First-principles data

Compound, Symmetry, Functional, Remark, ΔH_mix relative to BaTiO₃ (Pm3̄m) and SrTiO₃ (Pm3̄m) [meV/atom]
BaSr2Ti3O9, P-3m1, GGA-PBE, doubtful: it includes the strain energy of another functional's geometry, 3.898
Ti₃SrBa₂O₉, P3̄m1, GGA-PBEsol, doubtful: it includes the strain energy of another functional's geometry, 3.203